Simulation summary

* SrTiO3 perovskite, (001) film clamped to the lattice of BaSnO3, space group Ima2, pseudocubic axes a ≤ b, single domain at 0 K and fixed strain: DFT (LDA) (remark: the same calculation in r2SCAN+rVV10 missed its lab check; the cell is polar, so this may be a frozen ferroelectric's response; omits the quantum motion that keeps real SrTiO3 non-polar) isotropic average of the static dielectric tensor 31.0, out-of-plane static dielectric constant 34.9, static dielectric tensor component εaa 29.1, static dielectric constant along b 29.1, static relative permittivity along the c axis 34.9
* parallel bilayer of GaS on H-MoTe2 midway between AbA BccB and AbA CaaC stacking, sites lettered from the bottom, anions in capitals, strained to a common lattice: optB86b-vdW (remark: not checked against measurements) potential step (top vacuum minus bottom vacuum) 7.1 mV
* t-HfO2 (P42/nmc), clamped to the polar phase's (111) plane at -1% biaxial strain, in its own lowest orientation: r2SCAN+rVV10 effective coordination number of Hf 6.6, average first-shell bond length of Hf 2.136 Å, effective coordination number of O 3.3, average first-shell bond length of O 2.136 Å
* thermal ALD of Rh on Rh(211) from Rh(CH2CHCH2)3, then O2, then H2, doses: 10 Pa for 2 s then 100 Pa for 10 s then 100 Pa for 10 s, with 5 s purges: a mean-field microkinetic model on optB88-vdW//rev-vdW-DF2 (worse than guessing on published processes) (remark: this model missed its lab check; every site acts as a step edge in the model; the precursor already loosens a ligand as it lands; the model has no sink for the precursor's carbon, so any that stays limits growth; saturation is unsure, as dense layers rebuild the surface; self-limited growth; the cycles swing, perhaps falsely, and their mean is taken) net growth per cycle (GPC) of Rh at 200 °C 2.3 atoms/nm²
* Ti3SiC2 MAX phase, r2SCAN structure: DFT-PBEsol average Fermi velocity 5.37 ×10⁵ m/s
* gas-phase dissociation Cu(acac)(C2H4) → Cu(C2H4) + acac, acac: acetylacetonato: ωB97M-V//ωB97X-D3(BJ) (remark: not checked against measurements) bond dissociation energy (BDE) at 0 K 4.68 eV
* amorphous HfO2 film on amorphous InGa3Zn2O8, O vacancy (charge 0; 4.1 Å into the amorphous InGa3Zn2O8 from the interface; nearest its centre are In at 1.8 Å, In at 1.9 Å and O at 2.4 Å) in a stack: PBEsol on HSE06 geometries (remark: atoms' shifts narrowly missed their lab check; one small model of the interface; includes a wider rearrangement of the stack) initial-state O 1s core-electron binding energy shift (ΔCEBE) induced by the defect on one atom lying 2.9 Å from its centre, the highest in value of 3 classes at that radius 0.13 eV, defect-induced O 1s BE shift without final-state effects (one atom 3.1 Å from the defect center, lower signed value of the 2 site types there) -0.31 eV, defect-induced chemical shift of the oxygen 1s binding energy (initial state, one atom, higher-valued of 2 environments at 3.1 Å from the defect centre) 0.02 eV, Zn 2p ΔBE due to the defect (initial state, single atom, r = 3.2 Å from the defect centre) 0.00 eV, O 1s ΔBE due to the defect (initial state, single atom, r = 3.2 Å from the defect centre) -0.04 eV, Ga 2p ΔBE due to the defect (initial state, single atom, r = 3.3 Å from the defect centre) -0.05 eV
* Ti(C6H6) adsorbed on the Si-terminated C54-TiSi2(111) surface precovered with 17.6 Si atoms/nm², 1.82 nm² cell: RPBE//rev-vdW-DF2 (remark: the same calculation in rev-vdW-DF2 missed its lab check on clean surfaces; the surface itself rearranges; the layer rearranges into a lower form than its reference; an adsorbed state may be short-lived; the layer is metastable) formation energy E_f with respect to solid titanium and gaseous CH4 and H2 6.09 eV
* AlN(0001) with NH3 adsorbed on a quarter of the first-layer Al atoms and NH2 on all the others, F atom (no bond to the surface; accepting 3 H bonds from N) of reacted hexafluorobutadiene (split into C4HF5 (with H from the slab, on N) and F (with no bond to the surface)), coverage 1.00 per nm²: r2SCAN ΔSCF on r2SCAN+rVV10 geometries (remark: not checked against measurements; the slab has an unscreened polarization field; other products may be lower) F 1s core-electron binding energy shift (ΔCEBE) from F attached to C by a bond of 1.35 Å in gaseous C4F6 -7.40 eV, initial-state part of the F 1s shift (relative to F bonded to C in gaseous C4F6, 1.35 Å from its heavy neighbour) -5.74 eV, final-state (screening) part of the F 1s shift (relative to F bonded to C in gaseous C4F6, 1.35 Å from its heavy neighbour) -1.66 eV
* α-cristobalite SiO2(101) with 4.9 single silanols per nm², O atom (in C10H12HfLaO3; bonded to H, Hf and La) of the adsorbed product of the step Hf-O-H* + LaCp3 → Hf-O-La(C5H5)2* + CpH (earlier: HfCl4 binds at O-H and loses Cl as HCl, then H2O replaces the grafted group's Cl with OH, releasing HCl (three times)), coverage 0.61 per nm²: PBEsol ΔSCF on r2SCAN+rVV10 geometries (remark: its lab check passed, but had no case like this; the product may have lower forms) oxygen 1s ionisation energy referred to the adsorbate-free surface's vacuum level after calibration against a single measured line 538.19 eV, O 1s relative binding energy (substrate line set to zero) 0.25 eV
* polar-oriented GaN with SiO2 overlayers, Ga atom (bonded to 3 N at 1.87 to 1.89 Å; 1.0 Å into the GaN from the interface at the Ga face (0001) of GaN) in a stack: DFT-HSE06 (remark: one small model of the interface) q_Ga (IAO, ground state) 0.97 e
* β-Si3N4(0001) slab first terminated by 6.0 F and 6.0 NH per nm², now with 3 additional F in place of each of 4.0 N per nm², 1.50 nm² cell: r2SCAN+rVV10 (remark: a rebuilt layer, which a real surface needn't reach; from a provisional projection) mean F-Si ICOHP for added fluorine bonded to 1 Si -9.02 eV, average F–Si ICOBI of added F atoms coordinated to 1 Si 0.67
* reaction Al(C2H5)(Cp)* → Al(C2H5)* + (Cp)* on Al/Co-terminated CoAl(110): RPBE//rev-vdW-DF2 Ea from the adsorbed reactant 0.33 eV
* isolated Ni⁰–Nb⁰ atom pair, lowest electronic state found, relative to the separate atoms: scalar-relativistic r2SCAN (remark: not checked against measurements) interaction energy at a separation of 0.25 Å 11598.7 eV, interaction energy at a separation of 0.3 Å 7464.1 eV, interaction energy at a separation of 0.35 Å 4993.5 eV, interaction energy at a separation of 0.4 Å 3478.7 eV, interaction energy at a separation of 0.45 Å 2477.2 eV, interaction energy at a separation of 0.5 Å 1808.6 eV
* acetic acid adsorbed on a free monolayer of WS2, coverage 0.72 per nm², intact: HSE06-D3//r2SCAN+rVV10 (remark: not checked against measurements) E_slab+ads − E_slab − E_ads,free -0.40 eV
* Zr(NEtMe)4 adsorbed on bare W(110), coverage 0.67 per nm², intact: vdW-DF2 shortest interfacial N-W bond, adsorbate N to substrate W 2.42 Å
* an extra Zn atom in amorphous SiO2, charge +1, mean over cells' lowest sites: DFT-r2SCAN (remark: this method missed its lab check; a learned potential made the glass) dNN of Zn 2.12 Å
* amorphous InGaZnO4 (cooled at 270 K/ps), H atom (of a hydroxyl; nearest O at 0.975 and 2.25 Å; its O has Ga at 1.85 Å (which has 4 O), Zn at 1.99 Å (4 O)) at an O vacancy holding two H (charge +2; as one H on metal and a hydroxyl; the missing O was bonded to 1 In, 1 Ga and 2 Zn; nearest metals Ga at 1.8 Å, In at 2.1 Å, Zn at 2.4 Å, Zn at 2.5 Å and In at 3.5 Å): HSE06 on r2SCAN geometries (remark: such values missed their lab check, which had only other elements; a learned potential made the glass) ²H quadrupole coupling constant C_Q 0.268 MHz, η (EFG) 0.03
* amorphous MoO3, OH coverage 4.1 nm⁻² (native MoOx model), reaction O-[C3H9Si]* + HfCl4 → O-HfCl3* + [C3H9Si]Cl at a full inhibitor layer of (dimethylamino)trimethylsilane (bound by SiMe3(NMe2) + H* → SiC3H9* + C2H7N; 2.7 per nm²), 1.46 nm² cell, gas at 10 Pa: transition-state theory on r2SCAN+rVV10 (remark: not checked against measurements; an unconfirmed saddle; one patch of a glass that a learned potential made; with estimated vibrations) log₁₀ of the net reaction rate per surface site (s⁻¹) at 150 °C, side reactions ignored -7.0, log₁₀ of the net reaction rate per surface site (s⁻¹) at 250 °C, side reactions ignored -5.8, log₁₀ of the net reaction rate per surface site (s⁻¹) at 350 °C, side reactions ignored -5.0
* wurtzite AlN:Sc with 50% cation substitution and Sc columns running along the c axis, stress-free, Al24Sc24N48 cell, single domain: DFT-PBEsol piezoelectric coefficient e31 -1.04 C/m2, piezoelectric coefficient e15 -0.11 C/m2, e31,f -7.49 C/m2
* reaction Ru(C6H6)(chd)* → Ru(cyclo[CH2CHCHCHCHCH])(C6H6)* + H* on Ru(0001) precovered with 7.5 NH per nm², 1.59 nm² cell, chd: 1,3-cyclohexadiene: r2SCAN+rVV10//rev-vdW-DF2 (remark: the same calculation in rev-vdW-DF2 missed its lab check on clean surfaces' barriers) Ea from the adsorbed reactant 0.85 eV
* H-covered Ge(001)-2×1, with its top layer of Si, reaction H* + H* → H2(g) (recombinative desorption; both atoms leave one Si atom) with both atoms from the first of two neighbouring top atoms that aren't dimerised (SiH-H and SiH-H), 2.56 nm² cell: rev-vdW-DF2//r2SCAN+rVV10 (remark: r2SCAN+rVV10 missed its lab check on barriers; the saddle covers only part of the step) activation energy 1.86 eV, reverse activation barrier measured from the adsorbed final state 0.44 eV
* Ti(CH3)I3* + H* → TiI3* + CH4* on Al-terminated Al3Ti(110): RPBE//rev-vdW-DF2 (remark: a lower path, on which other bonds change too, may exist) transition-state energy relative to the separately adsorbed reactants 1.08 eV
* wurtzite AlN containing 16.7 at.% boron relative to total cations, (0001) film at -1% biaxial strain, one quasi-random Al40B8N48 cell: DFT-r2SCAN (remark: the same calculation in r2SCAN+rVV10 missed its lab check; functionals disagree widely) kt2 (electromechanical coupling) 0.9 %
* dissociation of I from adsorbed SiI3OC(CH3)(CHC(CH3)(O)), leaving SiI2OC(CH3)(CHC(CH3)(O))* with I* also adsorbed, on the Ni/Si-terminated (111) facet of NiSi: harmonic transition-state theory on rev-vdW-DF2 (remark: this method missed its lab check on barriers; the barrier may be too low, as DFT didn't follow the whole path) common logarithm of the rate constant of the back reaction in s⁻¹ per site, at 300 °C and unit coverages -2.0, log10 of the reactive sticking coefficient at 300 °C 0.0
* Si atom adsorbed on the Si-terminated C40-TaSi2(10-10) surface, top atoms shifted to the lowest form found in the cut's own cell: DFT-r2SCAN (remark: this method missed its lab check on pure metals' adatoms; its lowest form is Si vacancy plus 2 × Si adatom; a lower path may exist; this form of the face wouldn't be stable in equilibrium) migration energy along [010] 1.37 eV, migration barrier along [010] relative to the lowest metastable state on the path 0.82 eV, migration barrier perpendicular to [010] 1.43 eV, barrier height for diffusion across [010] (lowest metastable state on the path taken as zero) 0.88 eV
* amorphous oxide with a metal composition of In:Ga:Zn = 1:3:2, O atom (neighbours Ga at 1.83 Å (which has 4 O), Zn at 1.92 Å (4 O), Zn at 1.92 Å (4 O); 3.5 Å from the defect) at an O vacancy (charge 0; the missing O was bonded to 2 In and 1 Ga; nearest metals Ga at 1.6 Å, In at 1.7 Å, In at 2.2 Å, Zn at 2.7 Å and Ga at 2.7 Å), 1 eV broadening, energy scale calibrated to ZnO's measured peak: LAK with a full core hole on r2SCAN geometries (remark: not checked against measurements; a learned potential made the glass) O K-edge σ_abs at peak 1 of 4 0.91 Mb, O K-edge XAS peak cross-section (peak 2 of 4) 0.95 Mb, O K-edge NEXAFS cross section at the 3rd of 4 maxima 0.49 Mb, σ_abs at the 4th of 4 O K-edge maxima 0.47 Mb
* Sn-alloyed polar Pca2₁ ZrO2 with Sn on 25% of cation sites, stress-free, one quasi-random Zr24Sn8O64 cell: DFT-r2SCAN tr(ε^S)/3 (static, relative) 26.3, static dielectric constant for E ∥ a (long axis), clamped cell 18.0, ε22^S (static) 27.0, static dielectric constant along the polar c axis at fixed strain 33.8
* CH3CH2CH2CH2* on Co(0001): optB88-vdW//rev-vdW-DF2 (remark: the same calculation in rev-vdW-DF2 missed its lab check) formation energy (reference species: CH4(g), H2(g)) 2.09 eV
* amorphous MgAl2O4 network, reaction Al-O + H2O → Al-OH + H-O of one molecule with one Al-O bond, at one 1.84 Å bond picked for a low transition state, with the attacked Al bonded to 5 O, and the leaving O to 2 Al and 1 Mg at angles of 94° and 141° to the bond, at the transition state: r2SCAN+rVV10 (remark: a learned potential made the glass; other bonds change too; leaves out any barrier to the bond's final parting) imaginary frequency (rest of the glass fixed) 475 cm⁻¹, internuclear distance r between the attacked aluminum and the leaving oxygen 2.01 Å, distance between the attacked Al and the O of the molecule 1.99 Å, interatomic distance between the reacting molecule's O and the migrating H 1.15 Å, distance d(O–H) between the leaving and transferred atoms 1.30 Å
* Ir single atom on a free-standing 1H-MoTe2 monolayer with a single O-for-Te substitution in the top Te layer: r2SCAN+rVV10 (remark: not checked against measurements; may not be converged) through-sheet diffusion barrier from the deepest site 1.63 eV
* gas-phase reaction MoO2Br2 + SiH(OSiH3)3 → MoH(O)2Br + SiBr(OSiH3)3, second reactant: a molecular model of a hydride; surface modeled: silica: r2SCAN-D4//ωB97X-D3(BJ) (remark: not checked against measurements) enthalpy of reaction at 298 K 44.3 kJ mol⁻¹